Computed values

We ran HLE17 on BaSrNi2Zn2Ge4 (C222) and found that its density of electronic states g(E) within roughly 0.4 eV on either side of the Fermi level is 0.453 states/eV per atom. When Mn₆CoNi (P6̄m2) (2 + 2 superlattice) is calculated with DFT-PBEsol, the density of electronic states g(E) within roughly 0.4 eV on either side of the Fermi level is 1.360 states/eV per atom. We ran HISS on Ti4IrCu (P4/mmm) and found that its density of electronic states g(E) within roughly 0.4 eV on either side of the Fermi level is 0.377 states/eV per atom. We ran DFT-PBEsol on ordered CaAlGaSn₀.₅Ge₀.₅ (Cmmm) (1 + 1 superlattice) and found that its density of electronic states g(E) within roughly 0.4 eV on either side of the Fermi level is 0.425 states/eV per atom. When GeSnC (I4₁md) is calculated with MS-B86bl, the density of electronic states g(E) within roughly 0.4 eV on either side of the Fermi level is 0.325 states/eV per atom. When FeB-type zirconium monogermanide is calculated with DFT-PBEsol, the density of electronic states g(E) within roughly 0.4 eV on either side of the Fermi level is 0.313 states/eV per atom. When V₄Mo₂MnFe (Pmm2) is calculated with rVV10, the density of electronic states g(E) within roughly 0.4 eV on either side of the Fermi level is 0.742 states/eV per atom. When Nb₃Te (Pm3̄n) is calculated with DFT (LDA), the density of electronic states g(E) within roughly 0.4 eV on either side of the Fermi level is 0.509 states/eV per atom.